Simulation summary

With PBE, we obtain for monoclinic ordered Sn$_{0.2}$Si$_{0.8}$ (Cm) (-1% biaxial strain in the (010) plane) a volume of 22.7 Å³/atom.
Calculations on triclinic Li$_2$BiAsF$_{12}$ (P-1) with PBE yield a volume of 13.9 Å³/atom.
Calculations on corundum vanadium(III) oxide (R-3c) (-3% biaxial strain in the (10-10) plane) with r2SCAN (remark: doubtful: the cells may be in different spin or electronic states, so their differences needn't come from the stated change) yield a magnetization M of 0.79 μB/atom.
Calculations on hexagonal Sc$_2$ZnSnO$_6$ (P-6m2) (at 4 GPa) with revPBE yield a computed smallest direct gap of 0.755 eV.
Calculations on monoclinic ordered CdS$_{0.25}$Se$_{0.75}$ (Cm) (+1% uniaxial strain along [010]) with Stillinger-Weber (force field) yield a volume of 27.1 Å³/atom.
Calculations on Ga3SbTe6 (R3m) with LDA yield a mean density of states in a window of roughly ±0.2 eV centred on E$_F$ of 0.401 states/eV per atom.
Calculations on monoclinic ordered Hf$_{0.5}$Zr$_{0.5}$N (C2/m) with r2SCAN yield a ΔH$_f$ of -2.00 eV atom⁻¹.
With PBE, we obtain for cubic Fe$_7$Pd (Im-3m) a mean density of states in a window of roughly ±0.2 eV centred on E$_F$ of 1.021 states/eV per atom, a spin polarization near E$_F$ of 0.71 % and a largest local magnetic moment (spin contribution) of 2.489 μ_B.
Calculations on Zr2Ni3Si (P63/mmc) with PBE yield a ΔH$_f$ of -0.64 eV atom⁻¹.
Calculations on HfTaAlC (P-3m1) (P-3m1 order with 0% unlike pairs) with TPSS yield a mean density of states in a window of roughly ±0.4 eV centred on E$_F$ of 0.320 states/eV per atom.
Calculations on orthorhombic ordered Mg$_{0.25}$Cd$_{0.25}$Hg$_{0.5}$Se (Pmm2) with r2SCAN yield a volume of 28.6 Å³/atom.
With PET-OMAD-S (machine-learned potential), we obtain for orthorhombic HfTiN (Pmn2$_1$) (remark: without LO-TO splitting) a highest phonon wavenumber at q = 0 (without LO–TO splitting) of 565 cm^-1.
Calculations on rhombohedral ordered Hg$_{0.5}$Zn$_{0.5}$Te (R-3m) with vdW-DF-cx yield a volume of 25.6 Å³/atom.
With PET-OMat-S (machine-learned potential), we obtain for rhombohedral ordered CuBr$_{0.5}$I$_{0.5}$ (R3m) a volume of 25.6 Å³/atom.
With PET-MAD-S 1.6 (machine-learned potential), we obtain for monoclinic LaHO$_2$ (P2$_1$/m) (-1.5% biaxial strain in the (001) plane) a volume of 13.2 Å³/atom.
With PBEsol, we obtain for zinc-blende ZnS (+2% biaxial strain in the (111) plane) a total energy per atom referenced to zero strain of 7.020 meV/atom.
Calculations on orthorhombic ordered Sn$_{0.5}$Si$_{0.5}$O$_2$ (C222$_1$) with PBEsol (remark: doubtful) yield an orientationally averaged effective hole mass (harmonic average) of 3.805 m0.
With revPBE, we obtain for trigonal ordered Na$_{1.5}$Li$_{1.5}$Sb (P3m1) a m$_e$* of 0.13 m0.
Calculations on monoclinic Li$_6$Mn$_2$CoO$_6$ (C2/c) with PBE+U yield a ΔH$_f$ of -1.91 eV atom⁻¹.
With PBEsol, we obtain for Si2CO6 (C2) an orientationally averaged effective hole mass (harmonic average) of 2.696 m0, a Hill-averaged shear modulus G$_H$ of 61.78 GPa and an aggregate Young's modulus Y (VRH) of 147.2 GPa.
Calculations on tetragonal NaHgP (P4/nmm) with MACE-MPA-0 (machine-learned potential) yield a bulk elastic modulus of 40 GPa.
Calculations on orthorhombic LiBiI$_4$ (Imma) (+1% biaxial strain in the (001) plane) with HSE06@PBE yield a computed E$_{gap}$ of 2.30 eV.
Calculations on cinnabar (mercury sulfide) (P3$_2$21) with r2SCAN yield a bulk elastic modulus of 18 GPa. Experiment gives it a bulk modulus of 19.4 GPa (α (cinnabar), 298 K).
With PBEsol, we obtain for tetragonal Fe$_4$Co$_3$Ni (P4/mmm) (+3.38% shear strain between [100] and [001]) a magnetization M of 2.13 μB/atom.
Calculations on HoCo9Hg2 (#127) with PBE yield a lattice constant a of 8.199 Å and a unit-cell parameter c of 4.938 Å.
With PBEsol, we obtain for BCT-zinc oxide a Hill-averaged shear modulus G$_H$ of 35.64 GPa, an aggregate Young's modulus Y (VRH) of 98.24 GPa, an elastic stiffness c11 of 151.4 GPa, an elastic stiffness c12 of 109.3 GPa and an elastic stiffness c13 of 123.1 GPa. Measurements on ZnO (P63mc) find a shear modulus of 47 GPa. Measurements on ZnO (wurtzite, P63mc) find a Young's modulus of 124 GPa.
Calculations on hexagonal octalithium silicate (P6$_3$cm) with HSE06 yield a computed smallest direct gap of 6.728 eV.
With PBEsol, we obtain for Ge5SiN8 (R-3m) an ε(0) of 14.8.
Calculations on Ti3NbCo8 (P-4m2) (-2% uniaxial strain along [110]) with PBEsol yield a volume of 11.7 Å³/atom.
Calculations on clausthalite (lead selenide) with PBEsol yield a lattice constant a of 6.102 Å, a ρ$_{calc}$ of 8.364 g/cm3 and an average nearest-neighbor distance of 3.051 Å. As measured, it has a = 6.122 Å (cubic) and a density of 8.1 g/cm³ (clausthalite, cubic, single crystal).
Calculations on B1 gadolinium nitride (-1% biaxial strain in the (110) plane) with PET-OMat-S (machine-learned potential) (remark: without LO-TO splitting) yield a highest phonon wavenumber at q = 0 (without LO–TO splitting) of 126 cm^-1.
With PBEsol, we obtain for tetragonal ordered AlP$_{0.5}$As$_{0.5}$ (P-4m2) (+1% uniaxial strain along [110]) (remark: doubtful) an average high-frequency dielectric constant of 8.930.